DFT results

When a Ti atom (bonded to 1 O at 1.95 Å, 4 N at 2.04 to 2.26 Å and 1 C at 2.08 Å; bonded to the added C; in the electrode's outer plane) at C on N's site (in the electrode's outer plane) in a stack of (010)-oriented monoclinic HfO2 between two (001)-oriented TiN electrodes with O added at an areal density of 3.7 nm⁻² is calculated with r2SCAN ΔSCF (remark: atoms' shifts narrowly missed their lab check; one small model of the interface), the titanium 2p3/2 photoelectron binding energy Eb below the Fermi level, calibrated to one experimental reference line is 455.77 eV and the Ti 2p XPS chemical shift from the mean line of the electrode interior in the defect-free stack is 0.81 eV.

When a metal with a share of the trapped electrons at an O vacancy holding one H (charge -1; with two electrons trapped on metals) in amorphous mixed oxide of indium, gallium and zinc in the atomic proportions 3:1:1 is calculated with HSE06 ΔSCF on r2SCAN geometries (remark: not checked against measurements; a learned potential made the glass; most sites may ionize in a larger cell; some sites include a lasting rearrangement of the glass; most sites are probably less stable than at charge +1), the 1σ spread of the Ga 2p core-level binding-energy shift over 5 sites where that atom is Ga is 0.31 eV and the 1σ spread of the In 3d core-level binding-energy shift over 10 sites where that atom is In is 0.29 eV.

We ran r2SCAN+rVV10 on Cl2 adsorbed on NH2/NH3-terminated AlN(0001), 3 NH2 and 1 NH3 per 4 top Al atoms (molecular adsorption, coverage 1.00 nm⁻²) (remark: the slab has an unscreened polarization field) and found that its slab deformation energy is 0.28 eV, its deformation energy of the adsorbate is 0.24 eV, its adsorbate-surface interaction energy relative to the deformed fragments is -1.12 eV, its non-local van der Waals contribution to the adsorption energy is -0.16 eV, its change in zero-point vibrational energy on adsorption is 0.02 eV and its highest harmonic wavenumber of the adsorbate is 353 cm⁻¹.

When an N dangling bond (backed by two Si) near the interface of Si3N4 on the polar faces of Al0.25Ga0.75N (3.3 Å into the amorphous Si3N4 from interface 2, the N face, (000-1), of Al0.25Ga0.75N against Si3N4, total charge 0, reaction: N• + H2 → N-H + H) is calculated with r2SCAN+rVV10 (remark: one path at one site in one model; the released atom ends up bonded, not free; the reactants have a lower arrangement; not checked against measurements), the reaction energy ΔEr (EFS − EIS) is -1.30 eV.

When bis(tert-butylimido)bis(dimethylamido)molybdenum adsorbed on a full inhibitor layer of (dimethylamino)trimethylsilane (bound by SiMe3(NMe2) → SiC5H14N* + ½ H2; 2.0 per nm²) on bare W(110) (1.48 nm² cell) is calculated with optB88-vdW//r2SCAN+rVV10 (remark: not checked against measurements; its electronic state is in doubt), the molecular adsorption energy (negative if bound) is -0.96 eV.

When the reaction CNH* → CN* + H* on C49-TiSi2(021) is calculated with non-spin-polarized r2SCAN+rVV10//rev-vdW-DF2 in VASP (remark: the same calculation in rev-vdW-DF2 missed its lab check; these minima needn't be the lowest), the forward reaction barrier relative to the local minimum directly before the TS is 0.060 eV and the intrinsic reverse barrier from the local minimum adjoining the transition state on the product side is 0.711 eV.

When star-C4 adsorbed on Al-terminated γ-TiAl(110) (star-C4: three bare carbon atoms around a fourth) is calculated with RPBE//rev-vdW-DF2 (remark: the same calculation in rev-vdW-DF2 missed its lab check), the formation energy (reference species: CH4(g), H2(g)) is 6.73 eV.

When La-doped tetragonal (P42/nmc) HfO2 with La on 6.25% of cation sites and compensating vacancies on 1.56% of O sites (epitaxially strained to the (111) plane of the polar phase at -2% biaxial strain, in its own lowest-energy orientation, single Hf30La2O63 SQS) is calculated with r2SCAN+rVV10 (remark: this method missed its lab check; the tetragonal cell is distorted, and is tetragonal only on average), the mean static k value at fixed strain is 31.8, the static permittivity normal to the film at fixed strain, with its fourfold axis at about 55° to the film's normal is 41.3, the lowest eigenvalue of the clamped static dielectric tensor is 23.1, the second-largest principal static permittivity at constant strain is 25.7 and the greatest principal value of the static relative permittivity tensor at zero strain change is 46.5.